Relaxed structures from a DFT study of interstitial O near the interface of amorphous SiO2 on amorphous InGaZnO4

They can include metastable forms and reference structures, such as a clean host or a free molecule. Learned potentials proposed many of the starting structures, and made any amorphous part.

A periodic cell (Ga20In20O151Si35Zn20, charge +2), relaxed in r2SCAN:
246
Lattice="11 0 0 0 11 0 0 0 26.3236" pbc="T T T"
O 6.88 4.546 -0.001
Si 9.327 10.097 0.136
O 7.635 9.972 0.189
O 4.711 10.267 0.151
O 6.714 1.892 0.397
O 1.548 7.464 0.515
O 9.763 0.554 0.558
Zn 8.827 2.152 0.604
O 4.64 3.753 0.573
Zn 0.456 5.779 0.573
Ga 6.278 0.156 0.717
O 2.141 2.49 0.719
O 2.042 10.392 0.8
In 5.405 5.798 0.921
O 9.547 6.001 1.015
O 6.613 7.49 1.193
O 9.999 9.022 1.182
Zn 3.014 3.866 1.938
In 8.618 7.563 1.884
Ga 0.921 8.735 1.859
In 1.872 0.995 2.171
O 9.057 3.232 2.189
O 1.079 4.728 2.186
O 6.071 10.802 2.491
Zn 4.618 9.381 2.611
O 4.312 5.411 2.679
O 2.733 8.455 2.803
Ga 10.703 3.622 2.857
O 10.995 7.483 3.079
O 0.731 10.248 3.132
O 6.022 2.857 3.165
O 3.509 10.93 3.285
O 0.478 2.039 3.355
O 3.162 2.539 3.411
Zn 7.867 2.484 3.463
Zn 3.683 6.999 3.72
O 8.172 8.544 3.677
Ga 5.562 4.522 3.777
Zn 7.411 10.284 3.839
O 7.029 5.637 3.916
Zn 0.839 5.91 3.852
In 5.028 1.212 3.956
Ga 2.262 9.828 4.107
O 8.555 0.826 4.23
O 5.153 8.241 4.226
O 10.374 4.541 4.499
In 10.646 0.601 4.629
In 9.981 8.166 4.764
O 2.43 6.153 4.933
Zn 6.839 7.408 4.851
Ga 2.544 2.22 5.12
O 6.179 10.908 5.264
O 1.751 0.566 5.369
O 4.779 4.594 5.445
In 8.418 4.947 5.361
O 7.299 3.162 5.594
O 2.65 9.011 5.679
O 10.569 9.84 5.748
O 4.254 1.894 5.873
O 8.601 6.97 5.871
Zn 5.045 9.31 5.911
O 0.197 7.014 6.112
In 7.895 1.221 6.331
O 10.098 1.853 6.299
O 1.868 3.557 6.254
Zn 10.873 3.654 6.298
Ga 3.166 4.969 6.273
Ga 1.922 7.502 6.453
Ga 5.65 3.514 6.715
O 6.193 7.919 6.933
In 1.983 10.481 7.191
O 9.444 4.765 7.291
O 3.058 6.399 7.423
Ga 9.998 6.626 7.494
O 4.271 10.143 7.507
O 8.131 10.498 7.486
Ga 4.498 0.972 7.572
O 6.125 1.825 7.604
Zn 9.997 9.831 7.586
O 6.57 4.902 7.691
O 3.992 3.885 7.882
Ga 7.511 8.797 7.856
O 2.751 1.226 8.178
O 1.603 8.622 8.163
Zn 10.347 1.658 8.301
O 9.218 8.128 8.307
O 8.486 2.204 8.448
Ga 2.393 2.998 8.425
Zn 5.644 6.593 8.367
O 0.293 10.987 8.419
Ga 7.962 4.014 8.58
O 0.559 3.216 8.726
O 0.355 6.133 8.765
Ga 6.82 1.433 9.386
In 2.283 6.91 9.351
O 4.337 7.614 9.542
Ga 10.764 4.639 9.623
O 6.826 9.031 9.576
In 4.75 9.599 9.598
O 5.043 0.675 9.684
Zn 4.839 4.082 9.793
Zn 0.883 9.597 9.837
O 6.621 3.259 9.929
O 8.933 4.858 9.933
O 3.14 2.994 10.223
O 6.26 6.08 10.439
O 3.463 5.527 10.554
O 2.824 10.084 10.646
O 7.695 0.646 10.831
In 8.401 9.554 10.802
O 10.343 10.282 10.809
In 3.203 1.086 10.951
O 1.285 7.968 10.991
Ga 7.906 5.803 11.208
O 0.52 4.907 11.294
Ga 4.755 6.687 11.336
O 9.794 2.47 11.39
Zn 2.357 4.224 11.496
O 8.953 7.255 11.655
Ga 10.613 0.856 11.766
In 7.759 2.642 11.763
O 1.315 1.528 11.944
O 4.697 8.46 12.152
In 0.105 6.822 12.298
O 5.754 2.387 12.354
In 2.561 8.879 12.458
Zn 10.583 3.789 12.602
O 7.605 4.596 12.578
O 7.65 9.448 12.76
O 3.642 0.995 13.056
O 4.579 5.654 13.053
O 2.148 6.703 13.207
O 9.946 0.025 13.352
O 2.499 4.06 13.427
Ga 5.865 9.169 13.415
Si 5.135 1.447 13.546
Zn 8.554 7.852 13.55
Zn 7.954 0.198 13.607
O 10.23 5.452 13.634
O 5.961 0.033 13.733
O 10.454 8.362 13.655
O 1.361 10.199 13.692
Si 3.107 5.544 13.844
In 5.973 4.168 13.896
In 1.925 1.975 13.97
O 8.237 2.057 13.985
O 10.876 2.645 14.121
Si 10.826 9.862 14.123
O 6.642 7.793 14.399
O 3.019 8.64 14.596
O 5.143 2.465 14.776
O 4.171 9.31 14.871
Si 9.483 2.52 14.958
Si 9.754 5.428 15.181
O 8.636 6.636 15.349
O 3.4 5.646 15.437
O 9.079 3.997 15.504
O 6.332 5.314 15.501
Si 6.986 6.737 15.611
O 10.341 10.004 15.67
O 2.189 2.033 15.941
O 0.009 5.688 16.142
O 9.761 1.532 16.195
O 5.41 10.714 16.447
Si 4.092 9.838 16.519
O 7.938 10.78 16.599
Si 9.55 0.004 16.675
O 2.72 10.595 16.758
O 4.452 3.775 17.012
Si 3.604 5.132 16.977
O 6.644 7.422 17.028
Si 2.478 1.165 17.235
Si 6.599 0.255 17.399
O 4.266 8.556 17.411
O 6.388 1.852 17.507
O 2.108 4.952 17.591
Si 0.586 5.51 17.638
O 4.471 6.125 17.939
Si 5.021 2.623 17.975
Si 5.335 7.475 17.989
O 3.824 1.535 18.072
O 10.075 10.777 18.169
O 1.259 1.229 18.277
O 0.585 6.992 18.296
O 10.609 4.529 18.483
O 6.513 10.546 18.846
Si 10.94 0.803 19.086
O 9.987 2.088 19.344
O 5.392 3.24 19.422
O 5.889 8.02 19.414
O 2.612 8.033 19.681
Si 10.331 3.601 19.782
Si 1.129 7.38 19.758
Si 5.92 9.563 19.987
O 4.368 9.891 20.329
O 3.125 4.116 20.41
O 0.353 0.095 20.462
O 0.163 8.457 20.481
O 1.226 6.029 20.631
O 0.668 3.492 20.679
Si 4.7 3.935 20.687
O 9.133 4.2 20.717
O 5.287 5.428 20.924
Si 3.331 8.803 20.92
Si 1.755 4.585 21.104
O 6.74 9.745 21.35
Si 0.62 9.77 21.33
O 2.184 9.6 21.729
O 4.05 7.678 21.85
O 4.929 3.045 22.017
Si 5.027 6.431 22.162
Si 8.819 4.009 22.293
O 7.512 3.099 22.519
O 6.479 7 22.541
O 1.939 4.684 22.699
O 10.809 9.884 22.7
O 6.067 0.872 22.844
Si 6.743 10.403 22.847
O 8.91 8.085 22.904
Si 6.089 2.469 22.98
O 10.143 3.421 23.009
O 8.559 5.439 23.084
O 8.318 10.649 23.182
Si 7.881 6.918 23.291
O 4.388 5.547 23.39
Si 9.447 9.532 23.443
Si 2.928 5.025 23.913
O 6.04 9.454 23.928
O 5.763 2.903 24.512
Si 10.565 3.403 24.576
O 2.348 6.303 24.743
O 0.73 2.309 24.808
O 2.969 3.656 24.795
O 7.624 6.958 24.906
O 9.762 9.501 25.02
O 2.989 0.885 25.145
O 2.834 9.055 25.075
O 10.902 4.888 25.19
O 9.128 3.133 25.328
Si 2.237 2.333 25.422
In 8.716 5.241 25.637
Si 2.749 7.544 25.704
In 6.178 8.446 25.662
Si 3.129 10.437 25.909
Si 5.94 3.213 26.084
O 4.305 7.261 26.185

A periodic cell (Ga20In20O151Si35Zn20, charge +2), relaxed in r2SCAN:
246
Lattice="11 0 0 0 11 0 0 0 26.3236" pbc="T T T"
Si 9.31 10.101 0.114
O 4.711 10.288 0.145
O 7.617 9.984 0.179
O 6.716 1.911 0.432
O 9.751 0.565 0.507
O 1.549 7.484 0.528
Zn 8.828 2.166 0.636
O 4.633 3.771 0.602
Zn 0.454 5.8 0.568
Ga 6.274 0.172 0.721
O 2.147 2.509 0.741
O 2.047 10.411 0.823
In 5.407 5.819 0.92
O 9.547 6.027 1.012
O 6.633 7.499 1.181
O 10 9.052 1.177
In 8.631 7.585 1.9
Ga 0.929 8.771 1.869
Zn 3.022 3.895 1.953
In 1.893 1.02 2.195
O 9.082 3.248 2.211
O 1.092 4.762 2.192
O 6.069 10.827 2.497
Zn 4.618 9.416 2.626
O 4.323 5.45 2.688
O 2.729 8.489 2.824
Ga 10.724 3.651 2.877
O 10.992 7.525 3.093
O 6.033 2.898 3.171
O 0.741 10.28 3.163
O 3.516 10.962 3.32
O 0.511 2.075 3.385
O 3.186 2.572 3.434
Zn 7.883 2.537 3.5
Zn 3.695 7.035 3.726
O 8.189 8.583 3.683
Ga 5.583 4.568 3.776
Zn 0.855 5.955 3.849
Zn 7.43 10.326 3.829
O 7.047 5.686 3.925
In 5.047 1.25 3.968
Ga 2.271 9.852 4.141
O 8.589 0.854 4.224
O 5.156 8.282 4.23
O 10.397 4.59 4.508
In 10.674 0.632 4.655
Zn 6.859 7.466 4.846
In 9.998 8.213 4.793
O 2.44 6.196 4.942
Ga 2.567 2.246 5.141
O 6.204 10.948 5.263
O 1.778 0.597 5.416
In 8.433 5.001 5.384
O 4.804 4.64 5.451
O 7.347 3.187 5.555
O 2.665 9.044 5.717
O 10.564 9.884 5.795
O 4.28 1.942 5.903
O 8.621 7.017 5.883
Zn 5.049 9.381 5.913
O 0.211 7.064 6.154
In 7.947 1.254 6.316
O 10.137 1.908 6.301
O 1.905 3.586 6.282
Zn 10.904 3.709 6.295
Ga 3.182 5.008 6.258
Ga 1.932 7.544 6.501
Ga 5.683 3.528 6.691
O 6.252 8.002 6.867
In 2.026 10.529 7.25
O 9.493 4.823 7.301
O 3 6.376 7.46
Ga 10.034 6.677 7.547
O 4.28 10.21 7.526
O 8.174 10.576 7.531
Ga 4.534 1.035 7.62
O 6.186 1.856 7.574
O 6.666 4.923 7.595
Zn 10.048 9.882 7.66
Ga 7.535 8.876 7.848
O 4.065 3.921 7.907
Zn 5.771 6.608 8.214
O 1.644 8.662 8.221
O 2.79 1.298 8.266
Zn 10.412 1.71 8.296
O 9.222 8.177 8.331
Ga 2.434 3.087 8.438
O 0.35 0.04 8.473
O 8.545 2.253 8.452
Ga 8.038 4.064 8.553
O 0.605 3.285 8.739
O 0.369 6.221 8.859
Ga 6.896 1.447 9.339
O 4.431 7.674 9.34
In 2.332 6.978 9.404
O 6.828 9.108 9.555
O 5.09 0.765 9.665
Ga 10.854 4.683 9.695
In 4.767 9.682 9.651
Zn 4.881 4.1 9.806
O 6.659 3.304 9.881
O 9.014 4.838 9.954
Zn 0.992 9.634 9.954
O 6.477 6.177 10.239
O 3.146 3.127 10.273
O 3.628 5.656 10.626
O 2.885 10.138 10.713
O 7.77 0.686 10.807
In 8.403 9.534 10.813
O 10.349 10.24 10.814
In 3.161 1.168 10.878
Ga 4.995 6.917 11.025
O 1.472 8 11.14
Ga 8.008 5.83 11.2
O 9.851 2.525 11.419
O 0.644 4.973 11.351
In 7.812 2.712 11.635
Zn 2.538 4.37 11.634
Ga 10.559 0.849 11.704
O 9.026 7.286 11.666
O 1.278 1.477 11.911
O 4.794 8.522 11.983
In 0.143 6.904 12.336
O 5.878 2.469 12.434
Zn 10.761 3.784 12.641
O 7.718 4.619 12.571
O 5.071 5.646 12.691
In 2.72 8.956 12.719
O 7.587 9.425 12.726
O 3.655 1.121 12.972
O 9.903 0.077 13.343
Zn 7.902 0.218 13.51
Si 5.147 1.48 13.516
O 2.527 4.292 13.53
Ga 5.765 9.171 13.499
O 5.955 0.064 13.614
O 4.416 6.319 13.633
O 2.045 6.966 13.58
Zn 8.527 7.911 13.558
O 10.319 5.466 13.664
O 10.422 8.419 13.67
O 1.343 10.257 13.794
In 1.797 1.51 13.973
O 8.21 2.115 14.029
Si 10.782 9.917 14.134
O 10.908 2.617 14.169
Si 2.861 5.702 14.2
In 6.626 3.753 14.252
O 6.694 7.838 14.463
O 4.058 9.233 14.47
O 5.22 2.361 14.85
Si 9.514 2.503 14.979
Si 9.782 5.427 15.185
O 9.024 4.002 15.447
O 6.264 5.327 15.401
O 8.645 6.595 15.376
Si 6.991 6.716 15.617
O 10.289 10.05 15.675
O 3.149 5.739 15.759
O 2.185 1.898 15.877
Si 4.051 9.64 16.075
O 9.703 1.543 16.245
O 0.022 5.575 16.186
O 5.35 10.573 16.278
O 2.723 10.422 16.542
O 7.854 10.774 16.53
Si 9.451 -0.001 16.689
O 4.255 8.356 17.016
Si 2.46 0.939 17.125
O 4.324 3.733 17.093
O 6.642 7.257 17.087
Si 3.477 5.085 17.215
Si 6.455 0.188 17.27
O 6.262 1.796 17.398
Si 0.493 5.451 17.727
O 1.997 4.849 17.845
Si 5.246 7.439 17.909
O 3.752 1.376 18.012
Si 4.904 2.51 17.969
O 1.209 0.961 18.14
O 4.396 6.08 18.105
O 9.922 10.725 18.194
O 0.481 6.962 18.309
O 10.452 4.513 18.53
O 6.38 10.561 18.758
Si 10.915 0.695 19.047
O 10.038 2.027 19.321
O 5.72 8.083 19.318
O 5.29 3.066 19.442
O 2.531 8.07 19.613
Si 1.072 7.37 19.75
Si 10.279 3.537 19.812
Si 5.803 9.603 19.92
O 4.266 9.927 20.33
O 0.356 0.027 20.434
O 3.097 4.069 20.462
O 0.091 8.409 20.503
O 1.24 6.028 20.623
O 0.625 3.502 20.694
Si 4.67 3.844 20.702
O 9.054 4.069 20.746
O 5.302 5.326 20.9
Si 3.278 8.775 20.878
Si 1.726 4.579 21.121
Si 0.581 9.719 21.338
O 6.654 9.764 21.276
O 4.031 7.612 21.733
O 2.134 9.502 21.758
O 4.9 2.99 22.053
Si 5.011 6.38 22.092
Si 8.774 3.941 22.331
O 6.461 6.961 22.469
O 7.483 3.025 22.596
O 1.884 4.693 22.72
O 10.762 9.877 22.697
Si 6.682 10.353 22.803
O 6.005 0.819 22.897
O 8.888 8.037 22.883
Si 6.045 2.414 23.029
O 10.12 3.391 23.037
O 8.517 5.394 23.08
O 8.259 10.592 23.133
O 4.356 5.54 23.346
Si 7.841 6.879 23.259
Si 9.397 9.494 23.421
Si 2.904 5.039 23.908
O 6.004 9.366 23.869
O 5.712 2.865 24.555
Si 10.556 3.414 24.599
O 2.35 6.325 24.747
O 0.723 2.326 24.842
O 2.957 3.681 24.809
O 7.574 6.935 24.872
O 9.704 9.472 25.002
O 2.824 9.076 25.088
O 2.979 0.905 25.161
O 10.893 4.911 25.186
Si 2.233 2.355 25.442
O 9.126 3.157 25.367
In 8.702 5.263 25.64
Si 2.747 7.563 25.712
In 6.176 8.452 25.651
Si 3.124 10.456 25.919
Si 5.927 3.218 26.111
O 4.302 7.282 26.194
O 6.866 4.554 26.32

A periodic cell (Ga20In20O151Si35Zn20, charge +2), relaxed in r2SCAN:
246
Lattice="11 0 0 0 11 0 0 0 26.3236" pbc="T T T"
Si 9.341 10.104 0.102
O 4.733 10.291 0.118
O 7.646 9.998 0.183
O 9.813 0.561 0.478
O 6.759 1.914 0.49
Zn 0.473 5.8 0.54
O 1.565 7.484 0.51
Zn 8.872 2.15 0.595
O 4.662 3.758 0.616
Ga 6.288 0.17 0.722
O 2.136 2.523 0.723
O 2.065 10.421 0.807
In 5.427 5.818 0.925
O 9.574 6.027 0.996
O 6.683 7.476 1.15
O 10.026 9.045 1.155
Zn 3.014 3.911 1.936
In 8.67 7.583 1.903
Ga 0.912 8.773 1.855
In 1.85 1.031 2.166
O 9.097 3.256 2.163
O 1.09 4.781 2.187
O 6.018 10.85 2.489
Zn 4.555 9.458 2.613
O 4.294 5.473 2.671
O 2.662 8.512 2.825
Ga 10.717 3.673 2.857
O 10.942 7.537 3.089
O 0.687 10.311 3.139
O 6.012 2.926 3.189
O 3.46 10.989 3.316
O 0.52 2.114 3.414
Zn 7.855 2.536 3.391
O 3.167 2.596 3.408
Zn 3.654 7.059 3.706
O 8.168 8.616 3.654
Ga 5.545 4.593 3.776
Zn 0.82 5.977 3.844
Zn 7.381 10.349 3.81
O 7.003 5.722 3.874
In 4.983 1.292 3.963
Ga 2.207 9.891 4.136
O 8.539 0.893 4.189
O 5.1 8.325 4.192
O 10.357 4.615 4.48
In 10.611 0.658 4.638
Zn 6.813 7.51 4.787
In 9.961 8.243 4.792
O 2.4 6.23 4.943
Ga 2.457 2.273 5.086
O 6.158 0.006 5.243
In 8.405 5.036 5.307
O 1.702 0.613 5.413
O 4.755 4.685 5.444
O 7.283 3.274 5.614
O 2.602 9.084 5.707
O 10.483 9.921 5.799
O 4.158 1.966 5.878
O 8.58 7.039 5.855
Zn 5 9.454 5.87
O 0.193 7.076 6.147
O 1.807 3.631 6.211
Ga 3.11 5.003 6.238
In 7.869 1.287 6.276
O 10.057 1.922 6.287
Zn 10.822 3.718 6.285
Ga 1.915 7.572 6.485
Ga 5.629 3.603 6.707
O 6.154 8.054 6.81
In 1.932 10.551 7.249
O 9.404 4.86 7.278
O 3.138 6.467 7.41
O 6.081 1.898 7.518
Ga 9.971 6.704 7.504
O 4.194 10.245 7.504
O 8.033 10.599 7.542
Ga 4.425 1.074 7.566
O 6.476 5.03 7.686
Zn 9.92 9.938 7.654
Ga 7.452 8.844 7.848
O 3.948 3.978 7.884
Zn 5.245 6.67 7.889
O 1.592 8.656 8.207
O 2.7 1.335 8.297
Zn 10.328 1.738 8.285
O 9.16 8.19 8.289
O 8.459 2.329 8.428
O 0.258 0.048 8.483
Ga 2.38 3.137 8.502
Ga 7.937 4.15 8.498
O 0.533 3.314 8.721
O 0.328 6.227 8.832
Ga 6.798 1.479 9.235
In 2.26 7.008 9.408
O 4.37 7.704 9.39
O 5.016 0.79 9.624
O 6.769 9.042 9.569
In 4.736 9.713 9.625
Ga 10.775 4.701 9.677
O 6.564 3.318 9.847
Zn 4.842 4.278 9.86
O 8.92 4.91 9.92
Zn 0.892 9.66 9.939
O 3.089 3.194 10.304
O 3.493 5.714 10.613
O 2.809 10.127 10.639
O 7.664 0.716 10.69
O 6.223 5.95 10.718
In 3.073 1.184 10.75
In 8.245 9.655 10.843
O 10.234 10.19 10.852
Ga 4.82 7 11.131
Ga 7.934 5.831 11.25
O 1.368 8.024 11.186
O 9.857 2.478 11.413
In 7.836 2.71 11.437
O 0.522 4.996 11.362
Ga 10.518 0.794 11.716
Zn 2.439 4.482 11.704
O 8.865 7.354 11.693
O 1.25 1.323 11.857
O 4.856 8.743 11.929
In 10.93 6.957 12.191
O 6.079 2.559 12.581
O 8.1 4.519 12.559
In 2.753 9.04 12.617
Zn 10.552 3.842 12.675
O 3.716 1.117 12.811
O 7.528 9.645 12.837
O 2.923 6.821 13.096
O 4.532 5.046 13.173
O 4.327 6.503 13.234
O 9.909 0.097 13.409
Si 5.093 1.617 13.461
O 2.421 3.633 13.484
Ga 5.75 9.322 13.538
Zn 8.486 8.06 13.573
O 10.446 5.574 13.705
O 10.416 8.434 13.675
Zn 7.906 0.304 13.815
O 1.376 10.232 13.787
O 5.912 0.306 13.939
In 1.773 1.541 13.888
Si 10.817 9.928 14.145
O 10.882 2.629 14.179
In 6.899 3.859 14.153
O 8.199 2.153 14.308
Si 3.681 4.141 14.349
O 6.667 7.85 14.414
O 4.072 9.287 14.454
O 4.741 2.864 14.578
Si 9.579 2.561 15.117
Si 9.868 5.54 15.206
O 8.673 6.661 15.346
O 6.354 5.311 15.37
O 9.141 4.099 15.509
O 3.419 5.102 15.591
Si 7.018 6.744 15.571
O 10.387 10.07 15.709
O 2.353 1.772 15.819
Si 4.053 9.542 16.082
O 0.076 5.706 16.225
O 9.803 1.572 16.358
O 5.409 10.371 16.385
O 7.933 10.767 16.466
O 2.738 10.31 16.589
Si 9.533 0.004 16.718
O 4.197 8.186 16.93
O 6.662 7.273 17.04
Si 2.503 0.843 17.119
Si 3.573 4.912 17.208
Si 6.537 0.064 17.285
O 4.381 3.542 17.303
O 6.261 1.661 17.398
Si 0.559 5.484 17.742
O 2.063 4.881 17.787
Si 5.253 7.375 17.853
O 4.487 5.967 18.019
O 1.208 0.941 18.073
O 3.773 1.194 18.089
Si 4.945 2.304 18.13
O 9.935 10.7 18.236
O 0.537 6.973 18.362
O 10.538 4.499 18.521
O 6.556 10.466 18.78
Si 10.963 0.672 19.054
O 10.102 2.011 19.337
O 5.708 8.032 19.265
O 5.367 2.832 19.6
O 2.606 8.092 19.612
Si 10.331 3.53 19.808
Si 1.165 7.366 19.784
Si 5.889 9.528 19.916
O 4.367 9.915 20.331
O 0.453 0 20.422
O 3.144 3.956 20.429
O 1.388 6.005 20.611
O 0.186 8.378 20.57
O 0.663 3.504 20.706
O 9.085 4.052 20.718
Si 4.705 3.741 20.762
O 5.318 5.242 20.904
Si 3.364 8.774 20.883
Si 1.807 4.539 21.112
O 6.733 9.669 21.274
Si 0.672 9.712 21.366
O 4.101 7.581 21.709
O 2.232 9.511 21.773
Si 5.071 6.339 22.077
O 4.88 2.968 22.163
Si 8.8 3.93 22.308
O 6.531 6.925 22.401
O 7.489 3.035 22.577
O 1.982 4.664 22.704
O 10.838 9.881 22.714
O 6.069 0.785 22.844
Si 6.751 10.319 22.781
O 8.947 8.03 22.859
O 10.143 3.371 23.007
O 8.573 5.389 23.043
Si 6.085 2.375 23.057
O 8.326 10.585 23.093
Si 7.895 6.87 23.225
O 4.428 5.543 23.363
Si 9.456 9.484 23.407
Si 2.97 5.038 23.912
O 6.077 9.341 23.855
O 5.777 2.778 24.597
Si 10.579 3.42 24.571
O 2.395 6.329 24.726
O 0.757 2.34 24.803
O 3.007 3.686 24.821
O 7.605 6.92 24.833
O 9.72 9.457 24.992
O 3.001 0.914 25.15
O 2.845 9.079 25.076
O 10.918 4.916 25.155
O 9.147 3.161 25.333
Si 2.256 2.363 25.428
In 8.722 5.259 25.636
In 6.221 8.441 25.646
Si 2.772 7.566 25.705
Si 3.143 10.462 25.906
Si 5.963 3.203 26.141
O 4.325 7.29 26.2
O 6.883 4.554 26.311

A periodic cell (Ga20In20O151Si35Zn20, charge +1, net moment 1 μB), relaxed in r2SCAN:
246
Lattice="11 0 0 0 11 0 0 0 26.3236" pbc="T T T"
O 6.89 4.585 0.023
Si 9.324 10.124 0.128
O 4.727 10.316 0.126
O 7.63 10.01 0.19
O 6.711 1.932 0.379
O 9.765 0.591 0.492
O 1.559 7.498 0.525
Zn 8.832 2.19 0.609
O 4.642 3.802 0.575
Zn 0.468 5.808 0.583
Ga 6.28 0.199 0.722
O 2.162 2.532 0.732
O 2.065 10.443 0.815
In 5.422 5.842 0.944
O 9.566 6.046 1.017
O 6.666 7.511 1.175
O 10.011 9.072 1.19
In 8.661 7.597 1.925
Ga 0.926 8.766 1.887
Zn 3.025 3.907 1.964
In 1.894 1.036 2.193
O 9.071 3.253 2.201
O 1.088 4.765 2.202
O 6.078 10.843 2.493
Zn 4.628 9.427 2.636
O 4.326 5.444 2.695
O 2.72 8.493 2.817
Ga 10.713 3.646 2.87
O 10.978 7.522 3.104
O 6.036 2.886 3.171
O 0.74 10.284 3.157
O 3.52 10.971 3.307
O 0.498 2.068 3.373
O 3.181 2.581 3.446
Zn 7.889 2.514 3.495
Zn 3.685 7.038 3.728
O 8.192 8.578 3.703
Ga 5.583 4.55 3.788
Zn 7.424 10.322 3.844
O 7.044 5.67 3.924
Zn 0.831 5.947 3.883
In 5.046 1.25 3.991
Ga 2.273 9.868 4.133
O 8.585 0.847 4.246
O 5.153 8.277 4.207
O 10.384 4.573 4.506
In 10.669 0.624 4.659
Zn 6.852 7.448 4.843
In 9.997 8.208 4.821
O 2.445 6.175 4.944
Ga 2.566 2.242 5.157
O 6.186 10.942 5.267
O 1.779 0.59 5.408
In 8.424 4.973 5.387
O 4.809 4.619 5.463
O 7.329 3.176 5.589
O 2.665 9.042 5.694
O 10.567 9.878 5.817
O 4.269 1.929 5.928
O 8.633 6.983 5.888
Zn 5.054 9.375 5.904
O 0.242 7.018 6.135
O 10.151 1.884 6.306
O 1.89 3.59 6.282
Zn 10.889 3.683 6.294
Ga 3.182 4.989 6.263
In 7.947 1.232 6.353
Ga 1.959 7.54 6.49
Ga 5.67 3.507 6.727
O 6.202 7.958 6.859
In 2.004 10.509 7.243
O 9.475 4.779 7.311
O 3.186 6.444 7.415
Ga 10.027 6.636 7.512
O 4.256 10.158 7.531
O 8.107 10.498 7.532
Ga 4.539 0.978 7.648
O 6.169 1.838 7.603
O 6.577 4.911 7.697
Zn 9.996 9.872 7.687
O 4.033 3.949 7.922
Ga 7.515 8.764 7.878
Zn 5.359 6.576 8.029
O 1.626 8.618 8.171
O 2.787 1.274 8.269
Zn 10.425 1.693 8.312
O 9.231 8.123 8.305
O 8.538 2.202 8.426
O 0.344 0.002 8.475
Ga 2.456 3.066 8.472
Ga 7.988 4.015 8.602
O 0.622 3.251 8.793
O 0.394 6.151 8.8
Ga 6.913 1.397 9.369
In 2.285 6.996 9.398
O 4.401 7.594 9.469
O 6.823 8.962 9.594
In 4.783 9.591 9.648
O 5.095 0.674 9.652
Ga 10.792 4.664 9.669
O 6.713 3.215 9.936
Zn 4.983 4.14 9.863
O 8.959 4.888 9.947
Zn 0.926 9.626 9.951
O 3.236 3.063 10.274
O 3.387 5.656 10.638
O 6.173 5.837 10.592
O 2.877 10.057 10.674
O 7.709 0.6 10.846
In 3.158 1.091 10.846
O 10.245 10.181 10.775
In 8.308 9.489 10.917
O 1.366 8.004 11.124
Ga 7.882 5.715 11.273
Ga 4.759 6.761 11.27
O 9.74 2.464 11.373
O 0.561 4.913 11.361
Zn 2.396 4.296 11.478
Ga 10.462 0.789 11.661
O 8.898 7.2 11.696
O 1.219 1.325 11.814
In 7.706 2.557 11.829
O 4.739 8.446 12.089
O 5.664 2.422 12.341
In 0.093 6.881 12.315
Zn 10.547 3.741 12.6
O 7.636 4.521 12.661
In 2.695 9.009 12.681
O 7.547 9.383 12.866
O 3.573 0.898 12.95
O 4.459 5.622 13.181
O 2.425 3.569 13.331
O 9.882 10.985 13.324
Si 5.026 1.432 13.499
O 2.191 7.025 13.502
O 10.323 5.428 13.64
Zn 8.465 7.8 13.584
Ga 5.728 9.136 13.58
O 5.906 0.066 13.664
Zn 7.874 0.14 13.719
O 10.382 8.334 13.678
O 1.302 10.164 13.832
In 1.676 1.363 13.917
In 5.922 4.106 13.915
O 8.179 2.027 14.029
O 10.84 2.54 14.08
Si 3.211 5.977 14.147
Si 10.73 9.834 14.133
O 2.264 4.461 14.304
O 6.571 7.68 14.464
O 4.045 9.178 14.561
O 4.943 2.45 14.732
Si 9.464 2.475 14.95
Si 9.791 5.401 15.169
O 8.64 6.569 15.329
O 9.142 3.967 15.502
O 6.362 5.192 15.539
Si 6.993 6.63 15.643
O 3.538 6.041 15.711
O 10.233 9.977 15.676
O 2.077 1.805 15.822
O 0.028 5.704 16.146
Si 4.067 9.646 16.14
O 9.727 1.503 16.209
O 5.335 10.634 16.286
O 7.839 10.789 16.519
O 2.729 10.398 16.621
Si 9.447 10.984 16.677
O 4.331 3.829 17.013
Si 2.439 0.942 17.108
O 6.736 7.26 17.105
O 4.36 8.429 17.146
Si 3.618 5.253 17.154
Si 6.45 0.25 17.26
O 6.256 1.856 17.339
O 2.094 5.068 17.673
Si 0.547 5.55 17.66
O 3.737 1.476 17.935
Si 4.901 2.595 17.881
Si 5.379 7.484 17.966
O 1.234 0.96 18.182
O 4.524 6.126 18.172
O 9.921 10.738 18.189
O 0.461 7.029 18.317
O 10.599 4.526 18.48
O 6.393 10.644 18.761
Si 10.91 0.713 19.042
O 10.056 2.067 19.291
O 5.288 3.147 19.361
O 5.878 8.131 19.366
O 2.534 8.089 19.613
Si 10.352 3.573 19.765
Si 1.069 7.403 19.755
Si 5.859 9.667 19.929
O 4.302 9.933 20.301
O 3.132 4.152 20.44
O 0.308 0.057 20.453
O 0.106 8.438 20.534
O 1.227 6.046 20.608
O 0.682 3.503 20.675
Si 4.706 3.898 20.652
O 9.134 4.137 20.696
O 5.357 5.367 20.893
Si 3.297 8.804 20.86
Si 1.751 4.611 21.11
O 6.688 9.869 21.291
Si 0.596 9.758 21.351
O 4.04 7.637 21.719
O 2.164 9.565 21.729
O 4.947 3.013 21.985
Si 5.034 6.414 22.082
Si 8.822 4.003 22.277
O 7.525 3.084 22.523
O 6.469 7.019 22.476
O 1.905 4.729 22.708
O 10.812 9.897 22.734
Si 6.731 10.424 22.828
O 6.056 0.887 22.943
O 8.898 8.093 22.871
Si 6.092 2.488 22.995
O 10.151 3.449 23.013
O 8.547 5.453 23.014
O 8.313 10.654 23.144
Si 7.864 6.922 23.241
O 4.375 5.561 23.324
Si 9.428 9.532 23.436
Si 2.926 5.064 23.899
O 6.061 9.419 23.882
O 5.761 2.988 24.506
Si 10.566 3.455 24.583
O 2.382 6.349 24.742
O 0.731 2.363 24.831
O 2.972 3.698 24.788
O 7.602 6.953 24.856
O 9.713 9.477 25.018
O 2.986 0.93 25.145
O 2.838 9.097 25.088
O 10.908 4.945 25.183
O 9.13 3.193 25.335
Si 2.242 2.38 25.434
In 8.718 5.293 25.651
Si 2.765 7.585 25.719
In 6.207 8.476 25.657
Si 3.138 10.483 25.914
Si 5.943 3.263 26.087
O 4.321 7.309 26.206
